compound & space group & case & functional & result \\
\hline
Rb2VI6O18 & P-1 & - & PBE+U & highest spin magnetic moment among all atomic sites 1.010 μ_B \\
CeSrH$_{6}$ & R$\bar{3}$m & under +2.25% shear between [0001] and [1$\bar{1}$00] & DFT (PBEsol) & highest spin magnetic moment among all atomic sites 0.147 μ_B; E$_{strain}$ 0.615 meV atom⁻¹; shear stress component 0.883 GPa \\
V$_{2}$TiTaO$_{8}$ & Cm & under biaxial strain of -3% in the (001) plane, other dimensions fixed & PBEsol0 & highest spin magnetic moment among all atomic sites 1.204 μ_B \\
CoV$_{3}$Ag$_{4}$O$_{8}$ & C2/m & - & r2SCAN meta-GGA & highest spin magnetic moment among all atomic sites 2.630 μ_B \\